formula; space group; system; theory; ¹³C Fermi contact term a [MHz]; dipolar ¹³C hyperfine coupling constant T (A∥ = a_iso + 2T) [MHz]; spin-up minus spin-down electron count in the atom's Voronoi cell [electrons]
C; Fd-3m; Ir on C's site, charge 0, spin 1/2, about C3v symmetry, nucleus: C with 4 C at 1.49 to 1.56 Å, 2.69 Å from the atom with the most spin, mean of 3 alike; PBEsol on HSE06 geometries; 13.1; 1.60; 0.022